{"compound": "Ru(0001), with a quarter layer of O in hcp hollows (2×2)", "system": "band of the symmetric Ru-C stretch of CH bonded to two C and Ru (one mode per cell) at the reacting site after the step RuCp2 → C10H9Ru* + H* (RuCp2 dissociates at a C-H bond of a ring), 1.0 nm² cell", "method": "rev-vdW-DF2", "remark": "such values missed their lab check in r2SCAN+rVV10; the product may have lower forms", "harmonic vibrational frequency [cm⁻¹]": 336}